At the MACE-MPA-0 (machine-learned potential) level, cubic GeHf5N8 (space group F-43m, #216) (remark: without LO-TO splitting) shows an ω_max(Γ) of 780 cm-1.

At the r²SCAN level, orthorhombic Ba2BiNbO6 (space group Amm2, #38) shows a formation enthalpy of -2.60 eV per atom.

At the r²SCAN level, rhombohedral Mg2SnGeO6 (space group R3, #146) shows a formation enthalpy of -2.28 eV per atom.

At the GGA-PBE level, MoTeO6 (space group Pmn21) (+1% biaxial strain in the (010) plane) (remark: doubtful) shows an electronic DOS in a window of about ±0.4 eV centered on the Fermi energy of 0.195 states/eV per atom.

At the optB88-vdW level, CsCl-type TiRu shows an electronic DOS in a window of about ±0.2 eV centered on the Fermi energy of 0.273 states/eV per atom, an average Fermi velocity of 7.023 10⁵ m/s, a G_VRH of 105.3 GPa, a Young's modulus (Voigt–Reuss–Hill average) of 272.2 GPa, an elastic tensor component C11 of 416.4 GPa and an elastic tensor component C12 of 120.2 GPa.

At the GGA-PBEsol level, β-GaAlO3 (under biaxial strain of -1% in the (001) plane) shows a V/N of 10.0 Å3/atom.

According to GGA-PBEsol, EuSnN2 (space group P3m1) has a total magnetic moment per atom of 1.65 Bohr magnetons per atom.

According to GGA-PBEsol, monoclinic Na4Sb3Br3 (space group Cm, #8) has a mass density of 3.858 g/cm^3, a mean distance to the closest neighbouring atom of 2.848 angstrom, an a-axis lattice constant of 8.900 angstrom, a cell length b of 7.070 angstrom, a cell length c of 10.36 angstrom and a conventional unit-cell parameter β of 113.1 deg.

At the GGA-PBEsol level, Ba3ZrHf2O9 (space group P4/mmm) (+1% biaxial strain in the (001) plane, other dimensions held) (remark: doubtful) shows a directional harmonic mean hole mass ⟨1/mh*⟩⁻¹ of 1.221 mₑ.

At the GGA-PBE level, monoclinic Nb3MoSi8 (space group P2/m, #10) (constrained to the W3MoSi8 lattice) shows a mean distance to the closest neighbouring atom of 2.613 angstrom and an average nearest-neighbor distance at the 10-coordinate Nb site of 2.637 angstrom.

According to GGA-PBE, monoclinic Ti4N4SO (space group Cm, #8) has a theoretical band-gap energy of 1.78 eV.

According to DFT-LDA, rhombohedral Sb4SeTe5 (space group R-3m, #166) (under biaxial strain of -2.25% in the (001) plane) has an energy difference ΔE with respect to the unstrained lattice of 8.072 meV atom⁻¹ and an average in-plane normal stress (+ tensile, − compressive) of -1.857 GPa.